Computed values

[r2SCAN meta-GGA] (001) As2Rh2Sr surface (space group I4/mmm): E_vac − E_F = 1.61 eV
[DFT (PBEsol)] (101) CaCu2Si2 surface (space group I4/mmm): E_vac − E_F = 2.83 eV
[r2SCAN meta-GGA] (10-12) CNb2P MAX phase surface: E_vac − E_F = 3.50 eV
[r2SCAN meta-GGA] (210) Pd4PrSb2 surface (space group P42/mnm): E_vac − E_F = 3.81 eV
[r2SCAN meta-GGA] (130) In2NiSn4Y2 surface (space group Cmmm), NM calculation: E_vac − E_F = 4.22 eV
[r2SCAN meta-GGA] (150) CoHoSi2 surface (space group Cmcm), NM calculation: E_vac − E_F = 4.02 eV
[r2SCAN meta-GGA] (001) Al6CuLa surface (space group P4/mmm): E_vac − E_F = 3.26 eV
[r2SCAN meta-GGA] (10-12) InN3Ti4 surface (space group P63/mmc): E_vac − E_F = 3.28 eV